First-principles data

rSCAN gives AuSn2 (R-3m) (+1.5% shear strain between [11-20] and [0001]) a density of states within about 0.2 eV of the Fermi energy of 0.477 states/eV per atom and a ⟨v$_F$⟩ of 9.869 10⁵ m/s.
rVV10 predicts that Nb$_3$Se$_2$Te$_4$ (P3m1, No. 156) (at 2 GPa) has a density of states within about 0.2 eV of the Fermi energy of 1.056 states/eV per atom.
HSE predicts that Mo$_4$ZrNb (F$\bar{4}$3m, No. 216) has a density of states within about 0.2 eV of the Fermi energy of 0.450 states/eV per atom.
SOGGA gives HgNaRbF$_6$ (P312, No. 149) (on the lattice of CsNaHgF6) a density of states within about 0.2 eV of the Fermi energy of 1.230 states/eV per atom.
HSE gives Mo$_2$N (P$\bar{3}$1m, No. 162) (on the lattice of V2N) a density of states within about 0.2 eV of the Fermi energy of 0.421 states/eV per atom.
vdW-DF3-opt1 predicts that Sc3ZnN (P63/m) has a density of states within about 0.2 eV of the Fermi energy of 0.520 states/eV per atom.
HSE predicts that ordered BaSn$_{0.5}$Ge$_{0.5}$ (Amm2, No. 38) (+1.5% biaxial strain in the (001) plane) has a density of states within about 0.2 eV of the Fermi energy of 0.245 states/eV per atom, a ⟨v$_F$⟩ of 3.179 10⁵ m/s, a strain energy E$_s$ of 2.828 meV atom⁻¹ and an avg. in-plane stress (+ = tension) of 0.825 GPa.
GGA-PBEsol predicts that CdEu$_4$Ba (P4/mmm, No. 123) (on the lattice of BaEu4Y) has a density of states within about 0.2 eV of the Fermi energy of 1.639 states/eV per atom, a spin polarisation in the vicinity of the Fermi level of 49.55 % and a maximum local spin moment of 7.360 Bohr magnetons.
DFT-LDA gives Ga$_4$V$_2$Zr (I4/mmm, No. 139) a density of states within about 0.2 eV of the Fermi energy of 0.335 states/eV per atom.
PBEsol+SOC predicts that RhTi$_3$ (Pm$\bar{3}$n, No. 223) (on the lattice of Ti3Au) has a density of states within about 0.2 eV of the Fermi energy of 1.541 states/eV per atom.
r²SCAN predicts that In$_3$Cu$_2$La (P6/mmm, No. 191) has a density of states within about 0.2 eV of the Fermi energy of 0.355 states/eV per atom, an isotropic shear modulus μ (Hill approximation) of 41.71 GPa, a Young's modulus (Voigt–Reuss–Hill average) of 106.2 GPa, a C$_{11}$ of 124.8 GPa, a C$_{12}$ of 53.40 GPa and a C$_{13}$ of 51.49 GPa.
HSE predicts that AlCdRhIr (F$\bar{4}$3m, No. 216) has a density of states within about 0.2 eV of the Fermi energy of 0.231 states/eV per atom, a ⟨v$_F$⟩ of 10.11 10⁵ m/s, an isotropic shear modulus μ (Hill approximation) of 81.65 GPa, a Young's modulus (Voigt–Reuss–Hill average) of 215.7 GPa, a C$_{11}$ of 295.3 GPa and a C$_{12}$ of 153.7 GPa.
WC predicts that In$_2$Y$_2$S (R$\bar{3}$m, No. 166) (+2% biaxial strain in the (0001) plane) has a density of states within about 0.2 eV of the Fermi energy of 0.651 states/eV per atom.
HSE gives Mo (Im$\bar{3}$m, No. 229) (+1% uniaxial strain along [110], other dimensions held) a density of states within about 0.2 eV of the Fermi energy of 0.445 states/eV per atom and a ⟨v$_F$⟩ of 9.618 10⁵ m/s.
optB86b-vdW predicts that Mn$_2$GeSe$_4$ (Cmmm, No. 65) (on the lattice of Mn2SnSe4) has a density of states within about 0.2 eV of the Fermi energy of 0.394 states/eV per atom and a maximum local spin moment of 4.074 Bohr magnetons.
AM05 predicts that ZnIrBa$_2$N (P4/mmm, No. 123) has a density of states within about 0.2 eV of the Fermi energy of 0.444 states/eV per atom.